Simulation summary

| compound | system | functional | lower end of the Cu–Cu bond-length range [Å] | longest Cu–Cu bond length [Å] | distance from surface Cu to the bonded N atom of the adsorbate [Å] |
|---|---|---|---|---|---|
| adsorbate-free Cu(111) | surface Cu atom (bonded to 9 Cu, and to N of the adsorbate; 0.2 Å above the adsorbate-free surface's top heavy atom) beside intact adsorbed Ge(NMe2)4, θ = 1.14 nm⁻² | r2SCAN+rVV10 | 2.53 | 2.66 | 2.29 |